First-principles data

r2SCAN gives an O atom (bonded to 3 In and 1 Ga; 3.11 Å from the defect) at an O vacancy (charge +2; the missing O was bonded to 2 In and 2 Zn; nearest metals Zn at 2.1 Å, In at 2.3 Å, In at 2.4 Å, Zn at 2.6 Å and Ga at 3.2 Å) in amorphous InGaZnO4 (remark: such values missed their lab check; a learned potential made the glass) a C_Q (e²qQ/h) of ¹⁷O of 2.22 MHz and an EFG tensor asymmetry of 0.61. HSE06 on r2SCAN geometries gives an O atom (bonded to 1 In and 3 Zn at 1.94 to 2.22 Å) in amorphous InGaZnO_x (In/Ga/Zn molar ratio 1/1/4) (no defects, quench #1) (remark: such values missed their lab check; a learned potential made the glass) a C_Q (e²qQ/h) of ¹⁷O of 2.01 MHz.